Calculated properties

| Crystal | Space group | Functional | Result |
|---|---|---|---|
| RhInZnO4 | No. 74 | DFT-HSE06 | calculated band-gap energy 2.63 eV |
| Ga2CuNiCa | No. 119 | DFT-r2SCAN | color coordinate L* 80; redness (a*) -5; CIE b* 0.00; CIELAB chroma C* 5 |